1. Ca3Au on CdTe(110): r2SCAN with HSE06 band edges (remark: this method failed its lab check) Schottky barrier height for electrons -0.29 eV, Schottky barrier height for holes 1.53 eV
2. 4H-SiC (0001) covered by Co$_{3}$B: r2SCAN with HSE06 band edges (remark: this method failed its lab check) Schottky barrier height for electrons 1.19 eV, Schottky barrier height for holes 1.95 eV
3. cubic CoSi$_{2}$ (110) on cubic YNiSb (110): r2SCAN+rVV10 with HSE06 band edges (remark: this method failed a lab check: a barrier's change between two metals on one substrate) Schottky barrier height for electrons 0.13 eV, Schottky barrier height for holes 0.28 eV
4. Ag (001) on β-gallia-type Ga$_{2}$O$_{3}$ (100): r2SCAN+rVV10 with HSE06 band edges Schottky barrier height for electrons 0.52 eV
5. a-Al$_{0.7}$Mg$_{0.3}$O$_{1.35}$ deposited on 4H-SiC: r2SCAN with hybrid band edges (remark: a learned potential made the glass; this method failed a lab check: barrier for electrons) CBO (Al$_{0.7}$Mg$_{0.3}$O$_{1.35}$ relative to 4H-SiC) 1.165 eV
6. PdGe on AlGaAs2(001): r2SCAN with HSE06 band edges (remark: this method failed a lab check: a barrier's change between two contacts on one III–V crystal; this method failed a lab check: a barrier's change between two nitrides or other such compounds on Si or Ge) Schottky barrier height for electrons 0.95 eV, Schottky barrier height for holes 0.79 eV
7. a-AlGaO$_{3}$ deposited on WS$_{2}$ monolayer: r2SCAN with hybrid band edges (remark: a learned potential made the glass; this method failed its lab check) CBO (AlGaO$_{3}$ relative to WS$_{2}$) 0.627 eV, VBO (hole barrier) 3.11 eV
8. tetragonal WSi$_{2}$ (001) on tetragonal NbO$_{2}$ (101): r2SCAN+rVV10 with HSE06 band edges (remark: this method failed a lab check: a barrier's change between two metals on one substrate) Schottky barrier height for electrons 0.46 eV, Schottky barrier height for holes 1.06 eV
9. Pm-3m Ni3Si(100) on R3c LiNbO3(11-20): r2SCAN+rVV10 with HSE06 band edges (remark: this method failed a lab check: a barrier's change between two metals on one substrate) Schottky barrier height for electrons 1.33 eV, Schottky barrier height for holes 3.70 eV
10. Ir (111) on Nb$_{2}$O$_{5}$ (100): r2SCAN+rVV10 with HSE06 band edges Schottky barrier height for electrons 0.76 eV
11. TiAl (101) on polar orthorhombic hafnia-type HfO$_{2}$ (210): r2SCAN+rVV10 with HSE06 band edges Schottky barrier height for electrons 1.81 eV
12. a-Y$_{0.7}$B$_{0.3}$O$_{1.5}$ deposited on 4H-SiC: r2SCAN with hybrid band edges (remark: a learned potential made the glass; this method failed a lab check: barrier for electrons) CBO (Y$_{0.7}$B$_{0.3}$O$_{1.5}$ relative to 4H-SiC) 0.802 eV
13. tetragonal Pd$_{4}$S (110) on orthorhombic Si$_{2}$N$_{2}$O (100): r2SCAN+rVV10 with HSE06 band edges (remark: this method failed a lab check: a barrier's change between two metals on one substrate) Schottky barrier height for electrons 4.22 eV, Schottky barrier height for holes 2.43 eV
14. 4H-SiC (0001) covered by NbAu$_{2}$: r2SCAN with HSE06 band edges (remark: this method failed its lab check) Schottky barrier height for electrons 1.60 eV, Schottky barrier height for holes 1.54 eV
15. cubic Pd (100) on tetragonal WO$_{3}$ (001): r2SCAN+rVV10 with HSE06 band edges (remark: this method failed a lab check: a barrier's change between two metals on one substrate) Schottky barrier height for electrons -0.34 eV, Schottky barrier height for holes 2.01 eV
16. TiPt3 on Si(110): r2SCAN with HSE06 band edges (remark: this method failed its lab check) Schottky barrier height for electrons 0.73 eV, Schottky barrier height for holes 0.39 eV
17. VCoSi on ZnTe(001): r2SCAN with HSE06 band edges (remark: this method failed its lab check) Schottky barrier height for electrons 1.24 eV, Schottky barrier height for holes 0.72 eV
18. Cu (001) on rutile-type GeO$_{2}$ (100): r2SCAN+rVV10 with HSE06 band edges Schottky barrier height for electrons 0.55 eV
19. tetragonal MoSi$_{2}$ (001) on tetragonal BaWO$_{4}$ (001): r2SCAN+rVV10 with HSE06 band edges (remark: this method failed a lab check: a barrier's change between two metals on one substrate) Schottky barrier height for electrons 1.53 eV, Schottky barrier height for holes 4.68 eV
20. ScIr2 on Si(111): r2SCAN with HSE06 band edges (remark: this method failed its lab check) Schottky barrier height for electrons 0.64 eV, Schottky barrier height for holes 0.48 eV
21. Rh(111) on GeO2(101) (rutile structure): r2SCAN+rVV10 with HSE06 band edges Schottky barrier height for electrons 1.09 eV
22. Sn (100) on Nb$_{2}$O$_{5}$ (100): r2SCAN+rVV10 with HSE06 band edges Schottky barrier height for electrons 0.35 eV
23. Pt3Si on O-terminated diamond(110): r2SCAN with HSE06 band edges (remark: this method failed its lab check) Schottky barrier height for electrons 3.82 eV, Schottky barrier height for holes 1.48 eV
24. tetragonal TaAs (001) on tetragonal TeO$_{2}$ (100): r2SCAN+rVV10 with HSE06 band edges (remark: this method failed a lab check: a barrier's change between two metals on one substrate) Schottky barrier height for electrons 1.90 eV, Schottky barrier height for holes 2.23 eV
25. P42/mnm RuO2(100) on P21/c Ba2TiO4(10-1): r2SCAN+rVV10 with HSE06 band edges (remark: this method failed a lab check: a barrier's change between two metals on one substrate) Schottky barrier height for electrons 3.42 eV, Schottky barrier height for holes 2.34 eV
26. MoNi4 on ZnS(110): r2SCAN with HSE06 band edges (remark: this method failed its lab check) Schottky barrier height for electrons 1.41 eV, Schottky barrier height for holes 1.95 eV
27. amorphous Ta0.6Si0.4O2.3 on GaN: r2SCAN with hybrid band edges (remark: a learned potential made the glass; this method failed a lab check: barrier for electrons) CBO (Ta$_{0.6}$Si$_{0.4}$O$_{2.3}$ relative to GaN) 1.824 eV
28. tetragonal TaNi$_{2}$ (001) on rhombohedral LaCuO$_{2}$ (01-12): r2SCAN+rVV10 with HSE06 band edges (remark: this method failed a lab check: a barrier's change between two metals on one substrate) Schottky barrier height for electrons 1.87 eV, Schottky barrier height for holes 1.95 eV
29. Sc3CoC4 on AlN(000-1): r2SCAN with HSE06 band edges (remark: this method failed its lab check) Schottky barrier height for electrons 1.70 eV, Schottky barrier height for holes 3.91 eV
30. AlN (0001) covered by TiGa$_{3}$: r2SCAN with HSE06 band edges (remark: this method failed its lab check) Schottky barrier height for electrons 2.69 eV, Schottky barrier height for holes 2.91 eV
31. Os (0001) on SnO2-terminated BaSnO$_{3}$ (001): r2SCAN+rVV10 with HSE06 band edges Schottky barrier height for electrons -0.05 eV
32. hexagonal V$_{2}$AlC (0001) on monoclinic HfS$_{3}$ (001): r2SCAN+rVV10 with HSE06 band edges (remark: this method failed a lab check: a barrier's change between two metals on one substrate) Schottky barrier height for electrons 0.00 eV, Schottky barrier height for holes 1.94 eV